WC (tungsten monocarbide) [P63/mmc]
functional: r2SCAN meta-GGA
DOS near EF (about ±0.2 eV): 0.555 states/eV per atom

CsCl-type cobalt monosilicide, +1.6% uniaxial strain along [001]
functional: GW (G0W0@PBEsol)
DOS near EF (about ±0.2 eV): 0.760 states/eV per atom
spin polarization near the Fermi level: -53.40 %

Al3Pt2 [P-3m1], -2.4% uniaxial strain along [0001]
functional: HSE06 hybrid DFT
DOS near EF (about ±0.2 eV): 0.158 states/eV per atom
uniaxial stress (+ tensile, − compressive): -7.253 GPa

Ta6Mo [I4/mmm], at 3 GPa
functional: OFR2
DOS near EF (about ±0.2 eV): 1.159 states/eV per atom

AsHf2Sc [Cmcm]
functional: WC
DOS near EF (about ±0.2 eV): 0.919 states/eV per atom

Co2Ge2Np [I4/mmm]
functional: HSE12s
DOS near EF (about ±0.2 eV): 0.500 states/eV per atom
spin polarization near the Fermi level: 68.67 %
maximum atom-resolved spin moment: 3.318 μB

Sc2AsSb [R-3m], +1.5% biaxial strain in the (10-10) plane, other dimensions held
functional: HSE06 hybrid DFT
DOS near EF (about ±0.2 eV): 0.116 states/eV per atom

La2PdRh2Sn3 [Amm2], +2% biaxial strain in the (001) plane
functional: DFT (PBEsol)
DOS near EF (about ±0.2 eV): 0.715 states/eV per atom
strain energy Es: 6.098 meV per atom
direction-averaged in-plane stress σip (positive for tension): 1.994 GPa